Relaxed structures from a DFT study of Si on Al's site next to Zn on Al's site in AlN (P63mc)

They can include metastable forms and reference structures, such as a clean host or a free molecule. Learned potentials proposed many of the starting structures, and made any amorphous part.

A periodic cell (Al148N150SiZn), relaxed in DD-r2SCAN (23.6% exact exchange):
300
Lattice="15.468 0 0 -7.734 13.3956 0 0 0 14.8518" pbc="T T T"
Al 3.106 1.802 0.003
Si 6.178 1.8 0.002
Al 9.276 1.802 0.006
Al 12.371 1.787 -0.001
Al -1.547 4.464 0
Al 1.541 4.469 0.001
Al 4.627 4.457 0.004
Al 7.753 4.463 0.009
Al 10.834 4.468 0.001
Al -3.094 7.148 -0.001
Al 0.001 7.141 0
Al 6.188 7.145 0.002
Al 9.278 7.139 0
Al 4.64 9.826 0
Al -6.187 12.492 -0.001
Zn -3.09 12.485 0.023
Al -0.02 12.486 0.004
Al 3.095 12.504 0.004
Al 6.183 12.503 0.002
N 6.189 1.794 1.781
N 0.002 1.786 1.89
N 3.097 1.791 1.89
N 9.275 1.788 1.889
N 12.371 1.787 1.89
N -1.547 4.464 1.891
N 1.546 4.466 1.892
N 4.642 4.463 1.887
N 7.735 4.463 1.891
N 10.827 4.464 1.891
N -3.094 7.143 1.891
N 0.001 7.142 1.892
N 3.095 7.143 1.889
N 6.187 7.143 1.892
N 9.278 7.139 1.891
N -4.643 9.821 1.893
N -1.545 9.821 1.893
N 1.546 9.826 1.888
N 4.639 9.824 1.891
N 7.732 9.823 1.891
N -6.191 12.503 1.895
N 0 12.507 1.891
N 3.093 12.505 1.894
N 6.183 12.504 1.893
N -3.092 12.505 2.032
Al 1.549 0.888 2.473
Al 4.627 0.881 2.477
Al 7.74 0.884 2.465
Al 10.829 0.892 2.476
Al 13.922 0.893 2.474
Al -0.001 3.571 2.475
Al 3.088 3.573 2.478
Al 6.187 3.586 2.467
Al 9.285 3.575 2.481
Al 12.376 3.572 2.476
Al -1.548 6.252 2.475
Al 1.546 6.252 2.476
Al 4.639 6.255 2.476
Al 7.734 6.255 2.479
Al 10.829 6.253 2.475
Al -3.095 8.935 2.472
Al -0.002 8.93 2.473
Al 3.092 8.932 2.473
Al 6.187 8.933 2.475
Al 9.282 8.931 2.473
Al -4.64 11.609 2.485
Al -1.553 11.606 2.488
Al 1.546 11.61 2.474
Al 4.64 11.61 2.477
Al 7.734 11.61 2.474
N 1.549 0.895 4.366
N 4.65 0.919 4.368
N 7.723 0.901 4.35
N 10.824 0.895 4.366
N 13.92 0.895 4.366
N 0 3.572 4.367
N 3.092 3.576 4.366
N 6.189 3.565 4.35
N 9.28 3.573 4.367
N 12.373 3.572 4.367
N -1.547 6.25 4.366
N 4.641 6.249 4.365
N 7.731 6.248 4.367
N 10.826 6.25 4.367
N 1.548 6.251 4.367
N -3.094 8.93 4.368
N 0.002 8.928 4.366
N 3.093 8.93 4.365
N 6.185 8.929 4.366
N 9.277 8.926 4.366
N -4.654 11.603 4.384
N -1.532 11.602 4.383
N 1.548 11.612 4.365
N 4.638 11.61 4.368
N 7.729 11.61 4.367
Al 0.001 1.786 4.95
Al 9.278 1.787 4.948
Al 4.639 4.464 4.949
Al 7.734 4.465 4.95
Al -3.094 7.145 4.949
Al 0 7.144 4.95
Al 1.546 9.824 4.949
Al 7.733 9.824 4.949
Al -3.093 12.503 4.921
Al 3.093 1.791 4.952
Al 6.187 1.79 4.967
Al 12.374 1.786 4.952
Al -1.547 4.465 4.951
Al 1.545 4.467 4.952
Al 10.829 4.466 4.953
Al 3.093 7.145 4.951
Al 6.186 7.145 4.952
Al 9.28 7.144 4.951
Al -4.643 9.821 4.952
Al -1.545 9.82 4.953
Al 4.639 9.823 4.951
Al -6.191 12.502 4.953
Al 0 12.502 4.951
Al 3.093 12.503 4.951
Al 6.186 12.503 4.95
N -0.002 1.787 6.841
N 3.093 1.789 6.842
N 6.19 1.79 6.85
N 9.279 1.787 6.839
N 12.373 1.786 6.843
N -1.547 4.464 6.842
N 1.547 4.465 6.844
N 4.642 4.465 6.839
N 7.732 4.464 6.84
N 10.826 4.464 6.844
N -3.094 7.142 6.84
N 0 7.143 6.841
N 3.094 7.144 6.843
N 6.186 7.143 6.843
N 9.279 7.142 6.842
N -4.642 9.82 6.843
N -1.546 9.821 6.844
N 1.547 9.824 6.841
N 4.639 9.823 6.842
N 7.732 9.823 6.84
N -6.191 12.505 6.844
N -3.094 12.506 6.826
N 0.003 12.508 6.841
N 3.093 12.504 6.842
N 6.185 12.504 6.841
Al 1.546 0.894 7.425
Al 4.637 0.889 7.421
Al 7.737 0.893 7.429
Al 10.827 0.893 7.427
Al 13.921 0.893 7.426
Al -0.001 3.572 7.427
Al 3.094 3.572 7.428
Al 6.187 3.576 7.43
Al 9.28 3.572 7.427
Al 12.374 3.572 7.427
Al -1.547 6.251 7.425
Al 1.546 6.252 7.427
Al 4.64 6.251 7.428
Al 7.734 6.252 7.427
Al 10.827 6.252 7.426
Al -3.094 8.929 7.423
Al 0 8.93 7.425
Al 3.093 8.931 7.427
Al 6.187 8.931 7.426
Al 9.279 8.93 7.425
Al -4.638 11.611 7.416
Al -1.55 11.612 7.417
Al 1.546 11.61 7.426
Al 4.64 11.61 7.426
Al 7.732 11.609 7.425
N 1.547 0.896 9.315
N 4.639 0.892 9.311
N 7.737 0.894 9.315
N 10.825 0.895 9.32
N 13.92 0.894 9.318
N 0 3.572 9.318
N 3.096 3.573 9.321
N 6.187 3.576 9.319
N 9.279 3.571 9.322
N 12.374 3.572 9.318
N 4.64 6.249 9.321
N 7.733 6.249 9.32
N -1.547 6.251 9.316
N 1.547 6.251 9.318
N 10.827 6.251 9.317
N -3.094 8.928 9.311
N 0.002 8.93 9.315
N 3.093 8.93 9.319
N 6.186 8.93 9.318
N 9.278 8.929 9.315
N -4.639 11.611 9.309
N -1.548 11.612 9.312
N 1.546 11.61 9.317
N 4.639 11.61 9.317
N 7.731 11.609 9.314
Al 0.001 1.785 9.903
Al 3.094 1.783 9.902
Al 6.185 1.785 9.882
Al 9.279 1.785 9.905
Al 12.375 1.786 9.902
Al -1.546 4.466 9.901
Al 1.546 4.465 9.901
Al 4.64 4.465 9.906
Al 7.733 4.466 9.904
Al 10.828 4.467 9.901
Al -3.093 7.146 9.901
Al -0.001 7.145 9.901
Al 3.092 7.145 9.903
Al 6.187 7.146 9.902
Al 9.281 7.146 9.902
Al -4.64 9.824 9.895
Al -1.549 9.823 9.894
Al 1.545 9.824 9.903
Al 4.64 9.824 9.902
Al 7.734 9.825 9.902
Al -6.187 12.502 9.895
Al -3.095 12.502 9.906
Al -0.002 12.502 9.899
Al 3.093 12.502 9.901
Al 6.187 12.502 9.901
N 0.001 1.786 11.795
N 3.099 1.785 11.796
N 6.191 1.79 11.766
N 9.273 1.785 11.805
N 12.371 1.785 11.795
N -1.547 4.464 11.793
N 1.548 4.465 11.792
N 4.647 4.46 11.807
N 7.729 4.461 11.803
N 10.826 4.464 11.793
N -3.094 7.142 11.791
N 0 7.143 11.791
N 3.095 7.143 11.796
N 6.187 7.144 11.794
N 9.278 7.141 11.793
N -4.641 9.818 11.778
N -1.548 9.818 11.777
N 1.545 9.827 11.796
N 4.639 9.824 11.793
N 7.733 9.824 11.793
N -6.193 12.506 11.778
N -3.093 12.511 11.799
N 0.003 12.516 11.79
N 3.093 12.504 11.792
N 6.185 12.503 11.791
Al 1.551 0.887 12.374
Al 4.654 0.901 12.374
Al 7.717 0.898 12.356
Al 10.826 0.891 12.376
Al 13.922 0.892 12.376
Al 0 3.571 12.377
Al 3.089 3.57 12.379
Al 6.189 3.556 12.36
Al 9.284 3.575 12.376
Al 12.375 3.572 12.376
Al -1.547 6.252 12.377
Al 1.545 6.252 12.377
Al 4.642 6.252 12.377
Al 7.733 6.253 12.376
Al 10.828 6.253 12.376
Al -3.095 8.934 12.374
Al -0.005 8.931 12.378
Al 3.092 8.933 12.377
Al 6.188 8.933 12.377
Al 9.284 8.932 12.378
Al -4.648 11.606 12.385
Al -1.545 11.602 12.385
Al 1.543 11.615 12.378
Al 4.64 11.611 12.377
Al 7.736 11.612 12.378
N -4.733 11.562 14.231
N -1.453 11.554 14.229
N 1.568 0.895 14.268
N 10.807 0.897 14.269
N 13.919 0.895 14.268
N 7.638 0.956 14.297
N 4.736 1.066 14.262
N 6.205 3.487 14.301
N 0 3.571 14.268
N 3.086 3.585 14.269
N 9.283 3.574 14.268
N 12.373 3.571 14.267
N -1.547 6.248 14.268
N 1.549 6.25 14.268
N 4.649 6.236 14.269
N 7.724 6.234 14.269
N 10.826 6.248 14.268
N -3.095 8.927 14.265
N 0.008 8.915 14.267
N 3.094 8.931 14.268
N 6.184 8.927 14.268
N 9.27 8.912 14.268
N 1.552 11.631 14.27
N 4.636 11.613 14.268
N 7.715 11.613 14.268
Al 0.008 1.783 14.85
Al 3.093 7.143 14.85
Al -4.648 9.829 14.847
Al -1.542 9.824 14.847
Al 1.54 9.829 14.847
Al 7.735 9.826 14.849

A periodic cell (Al148N150SiZn, charge +1, net moment 1 μB), relaxed in r2SCAN:
300
Lattice="15.5355 0 0 -7.7677 13.4541 0 0 0 14.9367" pbc="T T T"
Al 3.108 1.819 0.001
Si 6.215 1.813 0.001
Al 9.324 1.814 0.007
Al 12.425 1.796 -0.001
Al -1.554 4.483 -0.001
Al 1.545 4.491 0
Al 4.646 4.481 0.004
Al 7.789 4.485 0.009
Al 10.882 4.488 0.001
Al -3.107 7.172 0
Al 0.003 7.169 0
Al 6.214 7.176 0.002
Al 9.317 7.167 0
Al -1.545 9.848 0.001
Al -4.67 9.851 0.002
Al 4.66 9.868 0
Al 7.764 9.866 -0.001
Al -6.236 12.557 0.003
Al 0.001 12.55 0.007
Al 3.112 12.56 0.004
Al 6.205 12.558 0.001
N 6.218 1.801 1.789
N 0 1.794 1.898
N 3.106 1.8 1.895
N 9.318 1.796 1.897
N 12.426 1.794 1.898
N -1.554 4.483 1.9
N 1.552 4.485 1.9
N 4.662 4.481 1.896
N 7.77 4.482 1.899
N 10.874 4.483 1.9
N -3.108 7.172 1.901
N 0.001 7.171 1.901
N 3.108 7.174 1.898
N 6.214 7.173 1.901
N 9.318 7.168 1.9
N -4.665 9.855 1.904
N -1.55 9.855 1.903
N 1.553 9.868 1.898
N 4.66 9.867 1.9
N 7.766 9.865 1.901
N -6.224 12.558 1.904
N 0.005 12.562 1.9
N 3.108 12.56 1.902
N 6.209 12.559 1.901
N -3.108 12.549 2.03
Al 1.548 0.897 2.49
Al 4.648 0.923 2.475
Al 7.782 0.892 2.482
Al 10.879 0.897 2.492
Al 13.98 0.898 2.489
Al -0.002 3.588 2.49
Al 3.099 3.596 2.492
Al 6.217 3.609 2.483
Al 9.328 3.591 2.496
Al 12.43 3.588 2.491
Al -1.553 6.276 2.49
Al 1.553 6.279 2.491
Al 4.66 6.283 2.49
Al 7.767 6.282 2.494
Al 10.875 6.277 2.491
Al -3.108 8.963 2.491
Al 0.006 8.96 2.491
Al 3.108 8.969 2.488
Al 6.212 8.97 2.491
Al 9.314 8.961 2.491
Al -4.698 11.636 2.49
Al -1.522 11.632 2.491
Al 1.563 11.657 2.491
Al 4.66 11.66 2.493
Al 7.756 11.658 2.492
N 1.555 0.898 4.388
N 4.671 0.905 4.371
N 7.758 0.904 4.372
N 10.871 0.898 4.389
N 13.981 0.898 4.389
N 0 3.587 4.39
N 3.107 3.588 4.388
N 6.214 3.576 4.372
N 9.321 3.588 4.39
N 12.427 3.587 4.39
N -1.554 6.278 4.39
N 1.555 6.278 4.39
N 4.661 6.275 4.388
N 7.765 6.275 4.39
N 10.873 6.277 4.391
N -3.108 8.968 4.391
N 0.001 8.968 4.39
N 3.106 8.969 4.388
N 6.213 8.968 4.39
N 9.319 8.967 4.391
N -4.664 11.659 4.394
N -1.551 11.658 4.392
N 1.552 11.662 4.389
N 4.659 11.66 4.391
N 7.765 11.66 4.391
Al -0.003 1.795 4.98
Al 3.102 1.798 4.977
Al 6.218 1.797 4.992
Al 9.322 1.796 4.979
Al 12.428 1.795 4.981
Al -1.554 4.484 4.98
Al 1.551 4.486 4.981
Al 4.659 4.484 4.978
Al 7.769 4.484 4.979
Al 10.876 4.485 4.983
Al -3.107 7.172 4.981
Al 0 7.173 4.981
Al 3.107 7.176 4.981
Al 6.213 7.176 4.982
Al 9.32 7.173 4.982
Al -4.662 9.858 4.981
Al -1.553 9.857 4.982
Al 1.554 9.865 4.981
Al 4.659 9.866 4.98
Al 7.765 9.865 4.981
Al -6.222 12.56 4.981
Al -3.107 12.556 4.971
Al 0.004 12.56 4.978
Al 3.108 12.558 4.982
Al 6.211 12.558 4.981
N 0.001 1.794 6.879
N 3.11 1.793 6.876
N 6.213 1.794 6.884
N 9.318 1.793 6.877
N 12.427 1.794 6.88
N -1.554 4.484 6.88
N 1.555 4.484 6.881
N 4.662 4.483 6.876
N 7.765 4.483 6.877
N 10.873 4.484 6.882
N -3.108 7.176 6.88
N 0 7.176 6.88
N 3.108 7.175 6.88
N 6.213 7.175 6.881
N 9.32 7.175 6.881
N -4.661 9.868 6.881
N -1.554 9.869 6.881
N 1.553 9.868 6.88
N 4.66 9.866 6.88
N 7.767 9.866 6.88
N -6.214 12.558 6.88
N -3.107 12.56 6.872
N -0.002 12.56 6.877
N 3.105 12.558 6.881
N 6.213 12.558 6.88
Al 1.552 0.898 7.468
Al 4.658 0.895 7.472
Al 7.77 0.897 7.471
Al 10.875 0.898 7.47
Al 13.981 0.897 7.469
Al -0.001 3.588 7.469
Al 3.108 3.589 7.47
Al 6.213 3.592 7.472
Al 9.321 3.588 7.47
Al 12.429 3.588 7.47
Al -1.554 6.278 7.469
Al 1.554 6.279 7.469
Al 4.66 6.279 7.47
Al 7.767 6.279 7.47
Al 10.874 6.279 7.47
Al -3.108 8.969 7.469
Al 0.001 8.969 7.47
Al 3.107 8.97 7.47
Al 6.213 8.97 7.47
Al 9.319 8.969 7.47
Al -4.66 11.662 7.47
Al -1.555 11.662 7.47
Al 1.554 11.66 7.469
Al 4.66 11.66 7.469
Al 7.765 11.66 7.469
N 1.555 0.899 9.371
N 4.659 0.896 9.372
N 7.769 0.897 9.37
N 10.872 0.899 9.371
N 13.982 0.898 9.37
N 0 3.588 9.369
N 3.109 3.587 9.372
N 6.214 3.59 9.37
N 9.319 3.587 9.373
N 12.428 3.588 9.37
N -1.554 6.279 9.369
N 1.554 6.279 9.369
N 4.66 6.277 9.372
N 7.767 6.278 9.371
N 10.874 6.279 9.37
N -3.108 8.972 9.371
N -0.001 8.971 9.37
N 3.106 8.97 9.371
N 6.214 8.97 9.37
N 9.321 8.971 9.371
N -4.658 11.663 9.373
N -1.555 11.665 9.374
N 1.551 11.662 9.371
N 4.66 11.661 9.369
N 7.768 11.661 9.369
Al 6.214 1.796 9.941
Al -0.002 1.795 9.958
Al 3.106 1.795 9.96
Al 9.322 1.795 9.96
Al 12.429 1.795 9.958
Al -1.554 4.486 9.957
Al 1.552 4.486 9.956
Al 4.66 4.486 9.961
Al 7.768 4.487 9.959
Al 10.876 4.486 9.957
Al -3.107 7.175 9.959
Al -0.001 7.176 9.957
Al 3.106 7.177 9.959
Al 6.214 7.177 9.958
Al 9.322 7.176 9.958
Al -4.662 9.868 9.958
Al -1.553 9.867 9.957
Al 1.553 9.867 9.96
Al 4.66 9.867 9.958
Al 7.767 9.867 9.959
Al -6.216 12.558 9.956
Al -3.108 12.559 9.969
Al 0.001 12.558 9.959
Al 3.108 12.558 9.957
Al 6.213 12.558 9.957
N 6.218 1.799 11.839
N 0.001 1.794 11.86
N 3.112 1.794 11.867
N 9.314 1.794 11.87
N 12.425 1.794 11.86
N -1.554 4.485 11.858
N 1.554 4.485 11.857
N 4.667 4.48 11.871
N 7.763 4.482 11.868
N 10.874 4.485 11.858
N -3.108 7.176 11.859
N 0 7.176 11.857
N 3.109 7.175 11.861
N 6.214 7.176 11.859
N 9.319 7.174 11.859
N -4.66 9.867 11.861
N -1.554 9.867 11.858
N 1.552 9.871 11.862
N 4.66 9.867 11.858
N 7.767 9.867 11.86
N -6.217 12.56 11.857
N -3.106 12.569 11.882
N 0.001 12.57 11.867
N 3.107 12.56 11.857
N 6.212 12.559 11.857
Al 1.553 0.897 12.446
Al 4.673 0.916 12.439
Al 7.755 0.908 12.427
Al 10.875 0.896 12.445
Al 13.981 0.897 12.446
Al -0.001 3.589 12.446
Al 3.102 3.593 12.448
Al 6.217 3.578 12.429
Al 9.326 3.592 12.445
Al 12.429 3.589 12.446
Al -1.553 6.279 12.447
Al 1.552 6.28 12.446
Al 4.662 6.281 12.446
Al 7.766 6.281 12.445
Al 10.875 6.28 12.446
Al -3.107 8.968 12.45
Al 0.001 8.967 12.45
Al 3.107 8.971 12.447
Al 6.213 8.971 12.447
Al 9.318 8.968 12.45
Al 1.557 11.664 12.448
Al 4.66 11.661 12.446
Al 7.763 11.661 12.449
Al -4.668 11.662 12.452
Al -1.548 11.657 12.453
N 1.573 0.9 14.349
N 10.855 0.901 14.348
N 13.98 0.899 14.348
N 0 3.587 14.346
N 3.1 3.602 14.347
N 9.323 3.59 14.347
N 12.427 3.587 14.346
N -1.554 6.276 14.348
N 1.556 6.278 14.346
N 4.67 6.263 14.348
N 7.757 6.261 14.347
N 10.873 6.276 14.347
N 0.009 8.956 14.348
N 3.108 8.97 14.348
N 6.211 8.966 14.348
N 9.31 8.953 14.349
N -4.749 11.619 14.344
N -1.463 11.609 14.338
N 1.559 11.68 14.349
N 4.656 11.662 14.347
N 7.749 11.662 14.348
N 7.674 0.959 14.379
N 4.755 1.059 14.358
N 6.23 3.501 14.38
N -3.108 8.966 14.351
Al 0.002 1.796 14.934
Al 3.108 7.174 14.934
Al 1.552 9.87 14.933
Zn -3.101 12.548 14.883

A periodic cell (Al148N150SiZn), relaxed in r2SCAN:
300
Lattice="15.5355 0 0 -7.7677 13.4541 0 0 0 14.9367" pbc="T T T"
Al 0.008 1.791 -0.001
Al 3.119 1.808 0.005
Si 6.205 1.806 0.002
Al 9.317 1.81 0.008
Al 12.425 1.794 0
Al -1.553 4.483 0.001
Al 1.547 4.489 0.002
Al 4.646 4.477 0.005
Al 7.787 4.483 0.01
Al 10.882 4.488 0.002
Al -3.107 7.18 0
Al 0.001 7.173 0.001
Al 3.107 7.174 -0.001
Al 6.215 7.177 0.003
Al 9.319 7.171 0.001
Al 4.66 9.869 0.001
Al -6.213 12.547 0
Zn -3.104 12.538 0.027
Al -0.021 12.541 0.006
Al 3.108 12.559 0.005
Al 6.21 12.557 0.003
N 6.216 1.801 1.791
N 0.002 1.794 1.9
N 3.11 1.799 1.9
N 9.316 1.796 1.899
N 12.426 1.794 1.9
N -1.554 4.483 1.901
N 1.553 4.486 1.902
N 4.662 4.483 1.898
N 7.769 4.483 1.901
N 10.874 4.484 1.901
N -3.108 7.174 1.901
N 0.001 7.173 1.902
N 3.108 7.174 1.899
N 6.214 7.174 1.902
N 9.319 7.171 1.901
N -4.663 9.864 1.903
N -1.552 9.864 1.903
N 1.553 9.869 1.898
N 4.66 9.867 1.901
N 7.766 9.866 1.901
N -6.218 12.557 1.905
N 0 12.561 1.901
N 3.107 12.56 1.904
N 6.21 12.558 1.903
N -3.106 12.559 2.041
Al 1.555 0.892 2.489
Al 4.647 0.885 2.492
Al 7.774 0.888 2.48
Al 10.876 0.896 2.492
Al 13.983 0.897 2.489
Al -0.001 3.587 2.49
Al 3.102 3.588 2.493
Al 6.214 3.602 2.482
Al 9.326 3.59 2.496
Al 12.43 3.588 2.491
Al -1.554 6.279 2.49
Al 1.552 6.279 2.492
Al 4.66 6.282 2.491
Al 7.768 6.283 2.494
Al 10.876 6.281 2.491
Al -3.108 8.974 2.488
Al -0.003 8.969 2.488
Al 3.105 8.971 2.488
Al 6.214 8.972 2.49
Al 9.322 8.971 2.488
Al -4.66 11.66 2.5
Al -1.56 11.657 2.502
Al 1.553 11.66 2.489
Al 4.66 11.661 2.492
Al 7.768 11.661 2.489
N 1.556 0.899 4.391
N 4.671 0.922 4.391
N 7.757 0.905 4.374
N 10.871 0.899 4.39
N 13.981 0.898 4.39
N 0 3.588 4.391
N 3.106 3.592 4.39
N 6.215 3.58 4.374
N 9.321 3.588 4.391
N 12.427 3.588 4.391
N -1.554 6.277 4.39
N 1.554 6.278 4.391
N 4.661 6.277 4.389
N 7.765 6.276 4.391
N 10.873 6.277 4.391
N -3.108 8.969 4.392
N 0.002 8.967 4.39
N 3.107 8.969 4.389
N 6.212 8.968 4.39
N 9.318 8.965 4.39
N -4.675 11.654 4.408
N -1.539 11.652 4.407
N 1.555 11.663 4.389
N 4.659 11.66 4.392
N 7.763 11.66 4.391
Al 0.001 1.794 4.979
Al 3.107 1.798 4.981
Al 6.214 1.798 4.996
Al 9.319 1.795 4.977
Al 12.428 1.794 4.981
Al -1.554 4.485 4.98
Al 1.552 4.486 4.981
Al 4.659 4.484 4.978
Al 7.768 4.484 4.979
Al 10.876 4.486 4.982
Al -3.107 7.176 4.978
Al 0 7.175 4.979
Al 3.106 7.176 4.98
Al 6.213 7.176 4.981
Al 9.321 7.175 4.98
Al -4.664 9.864 4.982
Al -1.552 9.863 4.983
Al 1.552 9.867 4.979
Al 4.659 9.866 4.98
Al 7.767 9.866 4.978
Al -6.218 12.556 4.983
Al -3.107 12.557 4.951
Al 0 12.557 4.98
Al 3.107 12.557 4.98
Al 6.213 12.557 4.979
N -0.002 1.795 6.879
N 3.106 1.796 6.879
N 6.217 1.797 6.888
N 9.32 1.795 6.877
N 12.427 1.794 6.881
N -1.554 4.484 6.88
N 1.554 4.485 6.882
N 4.662 4.484 6.877
N 7.766 4.484 6.878
N 10.873 4.484 6.882
N -3.108 7.173 6.878
N 0 7.174 6.879
N 3.108 7.175 6.881
N 6.213 7.175 6.882
N 9.32 7.173 6.88
N -4.662 9.863 6.881
N -1.553 9.864 6.882
N 1.554 9.867 6.879
N 4.66 9.866 6.88
N 7.766 9.866 6.878
N -6.218 12.56 6.882
N -3.107 12.561 6.864
N 0.003 12.562 6.879
N 3.106 12.559 6.881
N 6.212 12.558 6.88
Al 1.552 0.898 7.469
Al 4.657 0.893 7.464
Al 7.771 0.896 7.471
Al 10.874 0.897 7.47
Al 13.982 0.897 7.47
Al -0.001 3.587 7.47
Al 3.107 3.588 7.471
Al 6.214 3.591 7.473
Al 9.32 3.587 7.47
Al 12.428 3.588 7.47
Al -1.554 6.279 7.469
Al 1.553 6.279 7.47
Al 4.66 6.278 7.471
Al 7.767 6.279 7.47
Al 10.875 6.279 7.469
Al -3.108 8.968 7.467
Al 0 8.969 7.469
Al 3.106 8.97 7.47
Al 6.214 8.971 7.47
Al 9.32 8.969 7.469
Al -4.659 11.662 7.46
Al -1.557 11.663 7.46
Al 1.553 11.66 7.469
Al 4.66 11.661 7.469
Al 7.766 11.66 7.468
N 1.553 0.9 9.367
N 4.659 0.896 9.363
N 7.77 0.898 9.367
N 10.873 0.899 9.372
N 13.981 0.898 9.37
N 0 3.587 9.37
N 3.109 3.588 9.373
N 6.214 3.592 9.371
N 9.319 3.587 9.374
N 12.428 3.587 9.371
N -1.554 6.278 9.369
N 1.554 6.278 9.37
N 4.66 6.277 9.373
N 7.767 6.277 9.372
N 10.874 6.278 9.369
N -3.108 8.967 9.363
N 0.002 8.969 9.367
N 3.106 8.969 9.371
N 6.213 8.969 9.37
N 9.318 8.968 9.367
N -4.659 11.661 9.362
N -1.554 11.663 9.364
N 1.553 11.66 9.369
N 4.659 11.661 9.369
N 7.765 11.659 9.366
Al 6.212 1.792 9.94
Al 0.001 1.793 9.96
Al 3.107 1.791 9.959
Al 9.32 1.793 9.962
Al 12.429 1.794 9.96
Al -1.553 4.485 9.959
Al 1.553 4.485 9.959
Al 4.66 4.484 9.963
Al 7.767 4.486 9.961
Al 10.876 4.486 9.958
Al -3.107 7.177 9.959
Al -0.001 7.176 9.959
Al 3.106 7.176 9.96
Al 6.214 7.177 9.959
Al 9.322 7.177 9.959
Al -4.66 9.866 9.953
Al -1.555 9.866 9.952
Al 1.551 9.867 9.961
Al 4.66 9.867 9.96
Al 7.768 9.867 9.96
Al -6.214 12.557 9.953
Al -3.109 12.556 9.963
Al -0.002 12.557 9.956
Al 3.106 12.556 9.959
Al 6.214 12.557 9.959
N 6.218 1.798 11.832
N -4.661 9.861 11.845
N -1.555 9.861 11.844
N -6.22 12.561 11.844
N 0.001 1.794 11.861
N 3.112 1.792 11.862
N 9.314 1.793 11.871
N 12.425 1.793 11.861
N -1.553 4.484 11.859
N 1.554 4.484 11.859
N 4.667 4.479 11.873
N 7.763 4.481 11.869
N 10.874 4.484 11.859
N -3.108 7.173 11.858
N 0 7.174 11.858
N 3.108 7.174 11.862
N 6.214 7.175 11.86
N 9.319 7.172 11.859
N 1.551 9.87 11.862
N 4.66 9.867 11.86
N 7.767 9.867 11.859
N -3.107 12.565 11.864
N 0.002 12.57 11.856
N 3.106 12.558 11.858
N 6.212 12.558 11.858
Al 1.558 0.891 12.446
Al 4.674 0.904 12.446
Al 7.75 0.902 12.427
Al 10.873 0.895 12.447
Al 13.983 0.895 12.448
Al 0 3.587 12.448
Al 6.216 3.572 12.432
Al 9.324 3.59 12.448
Al 12.429 3.588 12.447
Al -1.554 6.28 12.448
Al 1.552 6.279 12.449
Al 4.662 6.279 12.448
Al 7.767 6.28 12.447
Al 10.876 6.281 12.448
Al -3.108 8.973 12.446
Al 3.105 8.972 12.449
Al 6.215 8.972 12.449
Al 9.324 8.972 12.45
Al 1.55 11.665 12.45
Al 4.66 11.661 12.448
Al 7.77 11.663 12.45
Al 3.103 3.585 12.451
Al -0.006 8.97 12.45
Al -4.667 11.657 12.456
Al -1.553 11.653 12.457
N 1.574 0.899 14.348
N 10.854 0.901 14.35
N 13.98 0.899 14.349
N 4.756 1.068 14.343
N 0 3.586 14.348
N 3.1 3.6 14.349
N 9.324 3.589 14.349
N 12.427 3.586 14.348
N -1.554 6.275 14.349
N 1.555 6.277 14.348
N 4.67 6.263 14.35
N 7.758 6.261 14.349
N 10.873 6.275 14.348
N -3.109 8.966 14.346
N 0.007 8.954 14.348
N 3.107 8.97 14.349
N 6.211 8.966 14.349
N 9.311 8.951 14.348
N -4.752 11.614 14.312
N -1.462 11.605 14.309
N 4.656 11.663 14.349
N 7.75 11.664 14.349
N 7.672 0.959 14.378
N 6.232 3.503 14.381
N 1.558 11.682 14.35
Al -4.667 9.872 14.933
Al -1.55 9.867 14.933
Al 1.547 9.872 14.933
Al 7.769 9.869 14.934
